r2SCAN with HSE06 band edges predicts that an interstitial iron atom in Zn₄SeS₃ in P-43m (atomically ordered alloy, growth limit most favourable to defect formation, iron chemical potential of 0 eV measured from the element) (remark: a lower state may be missing; an unsure finite-size correction; not checked against measurements) has a defect formation energy at the valence band maximum (q = +3) of -0.41 eV. r2SCAN+rVV10 with HSE06 band edges gives an interstitial silicon atom in magnesium cadmium telluride Mg₃CdTe₄ in P-43m (atomically ordered alloy, growth limit most favourable to defect formation, silicon chemical potential of 0 eV measured from the element) (remark: a lower state may be missing; an unsure finite-size correction; not checked against measurements) a defect formation energy at the valence band maximum (q = +3) of 0.42 eV.